DFT results

CF₂CCHCCF* dissociating to CCCHCCF₂* + F* on Al/Cu-terminated θ-CuAl₂(101) was studied in rev-vdW-DF2 (remark: the surface itself rearranges), where its F-C distance in the transition state (breaking bond) equals 1.59 Å, its magnitude of the transition state's imaginary frequency (rigid slab) equals 190 cm-1, its net Bader charge on the adsorbate in the transition state equals -2.80 e and its zero-point correction to the forward barrier equals -0.03 eV.